Computed values

the fourth intermediate in the aqueous cleavage of the In-P bond of In(OH)2(H2O)-PH2 (a cluster model of InP) by acetic acid (3 further explicit waters, etchant at 1 mol/L, a path on which the metal first binds the new group; at this point: with the bond whole and a new group other than water on the metal) was studied in ωB97M-V/SMD//B3LYP-D4, where its In-P WBO (bond to leaving group) equals 0.45, its IAO charge on the central In atom equals 1.45 e and its IAO charge on the leaving P equals 0.20 e.

An O atom (neighbours Ga at 1.89 Å (which has 5 O), In at 2.14 Å (6 O), In at 2.21 Å (6 O), In at 2.37 Å (5 O)) in a-InGaZnO (In:Ga:Zn = 3:1:2) (defect-free, quenched sample 7, 1 eV broadening, energy scale calibrated to ZnO's measured peak) was studied in r²SCAN with a full core hole (remark: such values missed their lab check; a learned potential made the glass), where its leading-edge position of the O K-edge XAS at σ_abs = 0.25 Mb equals 531.86 eV, its spectral centroid E_c of the oxygen K-edge absorption in the range 528 to 548 eV equals 538.57 eV, its X-ray absorption peak energy E_p (O K edge, 1st of 3 peaks) equals 533.8 eV, its photon energy of O K-edge absorption peak 2 of 3 equals 536.0 eV and its energy of the 3rd of 3 absorption maxima at the oxygen K edge equals 538.8 eV.

Cleavage along the (100) plane of NiSi₂ (space group Fm-3m, cubic) (fluorite-type structure) was studied in r2SCAN (remark: this method missed its lab check; leaves out plastic flow and lattice trapping), where its Griffith fracture toughness K_Ic (min. over crack front orientations) equals 0.70 MPa m^0.5 and its Griffith fracture toughness K_Ic (max. over crack front orientations) equals 0.75 MPa m^0.5.

aqueous-phase Si–N bond breaking by HF in silicon nitride modeled by the SiF₃-NHSiH₃ cluster (2 further explicit waters, etchant at 1 mol/L, associative path) was studied in ωB97M-V/C-PCM//B3LYP-D4 (remark: this method missed its lab check), where its free energy of the pre-reaction complex with respect to the isolated reactants at 25 °C equals 33.2 kJ/mol, its activation free energy ΔG‡ from the isolated reactants to TS1 at 25 °C (H transfer with formation of the Si-F bond) equals 38.5 kJ/mol, its relative free energy ΔG of the adduct IM1 at 25 °C (separated reactants taken as zero) equals 31.8 kJ/mol, its ΔG of the second intermediate vs. separated reactants (adduct, 25 °C) equals -18.3 kJ/mol, its free-energy change at 25 °C on going from the isolated reactants to the third transition state (formation of the Si-O bond) equals -11.9 kJ/mol and its relative free energy ΔG of the adduct INT3 at 25 °C with the separated reactants as reference equals -43.7 kJ/mol.

The reaction O-H* + O-BCl2* → (O)2BCl* + HCl (later ligand exchange; following O-H* + BCl3 → O-BCl2* + HCl; the grafted B is bonded to one O of the surface) on hydroxylated alpha-Al₂O₃ (0001) surface with 15.3 bridging OH groups per square nanometre (1.37 nm² cell) was studied in RPBE//r²SCAN+rVV10 (remark: r2SCAN+rVV10 missed its lab check on barriers), where its forward activation energy, maximum minimum-to-transition-state rise equals 0.57 eV and its reverse barrier (largest rise from a minimum to a saddle) equals 1.02 eV.

A defect pair of a carbon substitutional on silicon and the hydrogen interstitial in quartz (SiO₂) (space group P3₂21, trigonal) (net spin 0 μB at charge +1 and 1 μB at charge 0, in a metastable form at charge 0) was studied in DD-r²SCAN (remark: one charge is never the lowest (negative U)), where its (0/+) CTL above the VBM equals 6.71 eV and its (0/+) CTL below the CBM equals 3.87 eV.

the reaction Mo(CH2CHCH2)Cp(CO)2* → Mo(CH2CHCH2)(CO)2* + (Cp)* on Mo(321) was studied in rev-vdW-DF2, where its rigid-slab imaginary frequency at the first-order saddle point, given as a positive number equals 67 1/cm, its net charge on the adsorbate at the saddle point (Bader partitioning) equals -3.30 e and its zero-point vibrational energy correction to the forward reaction barrier equals -0.09 eV.

C at a vacancy trap on the P sublattice of MoP (space group P-6m2, hexagonal) was studied in RPBE on rescaled r²SCAN geometries (remark: not checked against measurements), where its log10 of the vacancy concentration per host atom required to trap 50% of the C at 100 °C equals -59.3, its log10 of the vacancy concentration per host atom required to trap 50% of the C at 400 °C equals -33.1 and its log10 of the vacancy concentration per host atom required to trap 50% of the C at 800 °C equals -20.9.